Within HSE06 on r2SCAN geometries, an O atom (bonded to 2 In and 1 Ga; 3.10 Å from the defect) at an O vacancy (charge 0; the missing O was bonded to 1 In, 1 Ga and 1 Zn; nearest metals Zn at 1.3 Å, Ga at 2.0 Å, In at 2.4 Å, Ga at 3.2 Å and Ga at 3.5 Å) in amorphous InGaZnO4 (cooled at 270 K/ps) (remark: such values missed their lab check; a learned potential made the glass) is found to have a ¹⁷O quadrupolar coupling constant C_Q of 4.81 MHz.

Within RPBE, GB self-diffusion in hcp Ru (along the (101̄2)[12̄10] symmetric tilt GB) (remark: the same calculation in r2SCAN missed its lab check) is found to have an activation energy for Ru vacancy migration along [12̄10] of 1.88 eV, an activation energy for Ru vacancy migration along [101̄1̄] of 2.34 eV and an energy barrier for migration of ruthenium self-interstitials parallel to [12̄10] of 0.14 eV.

Within DFT-PBEsol, wurtzite AlN co-doped with Mg (16.7% of cation sites) and Ge (16.7% of cation sites) (fully relaxed, single Al₃₂Mg₈Ge₈N₄₈ SQS) (remark: the same calculation in r2SCAN+rVV10 missed its lab check) is found to have a thickness-extensional coupling factor squared, k_t² of 6.3 %.

Within ωB97X-D3(BJ), the gas-phase reaction WF6 + Si(OCH3)(OSiH3)3 → W(OSi(OSiH3)3)F5 + CH3F (second reactant: a molecular model of a methoxy group; surface modeled: silica) is found to have a length of the reacting W–F bond in the first reactant of 1.84 Å, a W–F Mayer bond order in the first reactant (reacting bond) of 1.09, a Hirshfeld charge q_W in reactant 1 of 0.99 e, a bond distance d(C–O) (reactant 2, reacting bond) of 1.42 Å, a MBO(C–O) for the reacting bond in the second reactant of 0.87 and a Hirshfeld charge of the carbon atom in the second reactant of -0.02 e.

gaseous TiOF2 (name: difluorooxotitanium) was studied in ωB97M-V//ωB97X-D3(BJ), where its weight of O-centered 2p orbitals in the vertical-ionization hole orbital equals 77 %, its weight of F-centered 2p orbitals in the vertical-ionization hole orbital equals 11 %, its weight of Ti-centered 3d orbitals in the vertical-ionization hole orbital equals 10 % and its RMS radius of the orbital vacated by vertical ionization equals 1.2 Å.

A surface Al atom (bonded to 5 O, and to S of the adsorbate; 0.8 Å below the adsorbate-free surface's top heavy atom) beside the adsorbed product of the step OH* + EtSH → SEt* + H2O on hydroxylated (0001) surface of α-Al₂O₃ with a bridging OH density of 15.3 nm⁻² (adsorbate coverage of 0.73 per nm²) was studied in PBEsol ΔSCF on r2SCAN+rVV10 geometries (remark: its lab check passed, but had no case like this; its calibration, in a metal, may not carry over; the product may have lower forms), where its binding energy Eb of the aluminum 2p3/2 level with respect to the vacuum level of the surface without adsorbates (calibrated to one measured line) equals 77.48 eV.

Cd-substituted wurtzite ZnO (16.7% cation-site substitution) (zero pressure, one Zn₄₀Cd₈O₄₈ SQS, single-domain state) was studied in r2SCAN+rVV10 (remark: not checked against measurements), where its 33 component of the piezoelectric stress tensor e equals 1.41 C m⁻², its 31 component of the piezoelectric stress tensor e equals -0.68 C m⁻², its 15 component of the piezoelectric stress tensor e equals -0.54 C m⁻² and its piezoelectric stress constant e31,f of a clamped thin film equals -1.50 C m⁻².

Zn-doped tetragonal (P42/nmc) Hf₀.₅Zr₀.₅O₂ with Zn on 3.12% of cation sites and compensating vacancies on 1.56% of O sites (-2% biaxial strain relative to the polar phase's (001) plane, lowest-energy orientation for this phase, one Zr₁₆Hf₁₅ZnO₆₃ SQS cell) was studied in DFT (LDA) (remark: not checked against measurements), where its ε∞ (mean) equals 5.37.

Within scalar-relativistic r2SCAN, an isolated system of one neutral nickel atom and one neutral ruthenium atom (lowest electronic state identified) is found to have an E_HOMO at R = 0.7 Å of -4.51 eV, an E_HOMO at R = 0.8 Å of -4.56 eV, an E_HOMO at R = 0.9 Å of -4.62 eV, an E_HOMO at R = 1 Å of -4.58 eV, an E_HOMO at R = 1.1 Å of -4.47 eV and an E_HOMO at R = 1.2 Å of -4.32 eV.

wurtzite AlN with Ca on 12.5% of the cation sites and Ti on 12.5% of the cation sites (stress-free, one quasi-random Al36Ca6Ti6N48 cell, single domain) was studied in DFT-PBEsol (remark: not checked against measurements), where its elastic stiffness C11 equals 291 GPa, its elastic stiffness C12 equals 137 GPa, its elastic stiffness C13 equals 114 GPa, its elastic stiffness C33 equals 243 GPa and its elastic stiffness C44 equals 87 GPa.

Within r2SCAN+rVV10, one Pd atom on free-standing monolayer 1T-SnS2 with one S vacancy in the upper face (where it lands from below) is found to have a net Bader charge of Pd of 0.10 e, a Hirshfeld spin moment of Pd of 0.00 Bohr magnetons, a total magnetic moment of 0 Bohr magnetons, a shortest palladium–sulfur distance of 2.29 Å and a shortest palladium–tin distance of 2.58 Å.

the aqueous cleavage of the Sn-O bond of Sn(OH)3-OSn(OH)3 (a cluster model of SnO2) by F⁻ (3 further explicit waters, etchant at 1 mol/L, a path on which the metal first binds the new group) was studied in PBE0-D3(BJ)/SMD//B3LYP-D4 (remark: this method missed its lab check; another path, with a much lower barrier, may be taken instead; the metal has fewer neighbors than in many solids, so may react far more easily than its film; the metal may hold too few waters; ωB97M-V's barriers on metals are below measured ones; forms with a further bridge, which can be much lower, were left out), where its activation free energy at 25 °C (largest rise from the reactants or any earlier minimum) equals 35.7 kJ mol⁻¹ and its log10 of the pseudo-first-order Eyring rate constant per bond in s⁻¹ at 25 °C and 1 mol/L etchant equals 6.5.

Within LAK + Boltzmann transport, the fcc Al(111) surface with an added Al layer whose lattice sites are randomly filled to a coverage of 0.75 ML (arithmetic mean, n = 2 samples, simulation cell 111 Å² in area) (remark: the same calculation in r2SCAN missed its lab check) is found to have a diffuse scattering fraction 1 - p (0 for specular scattering) of 0.898 and a thickness-normalised excess resistivity Δρ·d for one surface of a thick film of 8.68 μΩ cm nm.

Within DFT-PBEsol, erbium-doped ZrO₂ in the polar Pca2_1 phase, Er on 12.5% of cation sites with compensating V_O on 3.12% of O sites (no applied stress, random alloy modelled by one Zr₂₈Er₄O₆₂ SQS, single-domain, axis convention: 1 the longest axis, 3 parallel to P on the fluorite-referenced branch) (remark: not checked against measurements; a more distorted form of the stress-free polar phase is lower) is found to have a piezoelectric strain constant d33 of -1.9 pm/V, a piezoelectric strain constant d31 of 0.8 pm/V, a piezoelectric strain constant d32 of -3.0 pm/V, a piezoelectric strain constant d15 of 0.1 pm/V, a piezoelectric strain constant d24 of 11.8 pm/V and a thin-film piezoelectric coefficient d33,f along c, substrate-clamped of -2.74 pm/V.

The reaction Si-O + NH3 → Si-NH2 + H-O of one molecule with one Si-O bond in porous organosilicate glass (SiCOH) with a CH3:Si ratio of 2:3 (Si₂₇C₁₈O₄₅H₅₄ model) (attack on Si bonded to 4 O, cleaving one typical 1.63 Å bond to O that bridges 2 Si at 137°) was studied in r2SCAN on r2SCAN+rVV10 geometries (remark: the same calculation in r2SCAN+rVV10 missed its lab check on reaction energies; the glass is a bond-switching model), where its ΔE_rxn (vs. free molecule + empty glass, negative = favourable) equals 0.68 eV.

Within r2SCAN+rVV10, a slab model of the monoclinic ZrO₂ (1̄01) surface (P21/c, free-standing, 8 cation layers) (top and bottom surfaces each with 1 × (3 O exchanged for 2 N) per 35 Å² cell) (remark: not checked against measurements) is found to have a mean cation–anion bond length in cation layer 1 (numbered from the surface, average of the two faces) of 2.054 Å, a mean cation–anion bond length in cation layer 2 (numbered from the surface, average of the two faces) of 2.157 Å, a mean cation–anion bond length in cation layer 3 (numbered from the surface, average of the two faces) of 2.173 Å and a mean cation–anion bond length in cation layer 4 (numbered from the surface, average of the two faces) of 2.148 Å.

the gas-phase dissociation GeMe3(Me-amd) → GeMe2(Me-amd) + CH3 (Me-amd: N,N'-dimethylacetamidinato) was studied in ωB97M-V//ωB97X-D3(BJ) (remark: not checked against measurements), where its bond cleavage energy at 0 K equals 3.41 eV.

The etch reaction MgCl2(s) + 2 CH3OH(g) → Mg(OCH3)2(g) + 2 HCl(g) of bulk MgCl2 (R-3m) was studied in RPBE//r2SCAN+rVV10 (remark: only r2SCAN+rVV10 has a lab check's verdict), where its total reaction energy per atom removed equals 3.31 eV.

the precursor complex in the gas-phase ligand metathesis of MoO₂Br₂ with AlH₃ giving MoH(O)₂Br and AlH₂Br (singlet state) was studied in PW6B95-D3(BJ)//ωB97X-D3(BJ) (remark: not checked against measurements), where its H(298 K) − ΣH(free reactants, 298 K) equals -84.6 kJ mol⁻¹.

the reaction CH3NH* → CH3* + NH* on Si-terminated TiSi(210) (axes b < c < a) was studied in optB88-vdW//rev-vdW-DF2 (remark: not checked against measurements), where its reaction energy E_rxn, non-interacting separate adsorbates equals -0.66 eV.

Within HSE06 on r2SCAN+rVV10 geometries, the non-polar Pbcn phase of HfO₂ with 6.25% of the cations replaced by Ti (fully relaxed, single Hf₃₀Ti₂O₆₄ SQS) (remark: not checked against measurements) is found to have a computed energy gap (counting any defect levels) of 5.28 eV.

Cd on Si's site in 4H-SiC (P63mc) (on the hexagonal site of Si, net spin 3 μB at charge +1 and 2 μB at charge 0) was studied in DD-r2SCAN, where its mass-weighted structural difference ΔQ = (Σ mi ΔR_i²)^½ between charge states +1 and 0 equals 0.80 amu^½ Å and its maximum displacement of any atom between the q = +1 and q = 0 geometries equals 0.05 Å.

Within ωB97M(2)//PBE0-D3(BJ), the gas-phase reaction [BMe2(SMe)]2 → 2 BMe2(SMe) (remark: not checked against measurements) is found to have a dissociation enthalpy (T = 298 K) of 36.7 kJ mol⁻¹.

Within r2SCAN on HSE06 geometries, the v(Ge) defect in Ge (at the measured lattice, charge -3, spin 1/2, about C1 symmetry, nucleus: Ge with 4 Ge at 2.46 to 2.51 Å, 5.68 Å from the atom with the most spin) (remark: probably depends on the cell's size; sensitive to the k-mesh; the isotropic part lacks core polarization) is found to have an isotropic ⁷³Ge hyperfine constant of -6.38 MHz and a ⁷³Ge axial hyperfine parameter b (defined by A∥ = a + 2b) of -1.17 MHz.